r2SCAN+U run on CoNiO₅Sr₃ [C2/c, #15] finished: energy of formation = -2.28 eV/atom
DFT-PBE run on S₂TeTl [C2, #5] finished: energy of formation = -0.14 eV/atom
r2SCAN+U run on Ba12Cr9Sb3O34 [R3] finished: energy of formation = -2.62 eV/atom
r2SCAN+U run on Fe₃O₁₂Sr₄Zr [R3̄, #148] finished: energy of formation = -2.57 eV/atom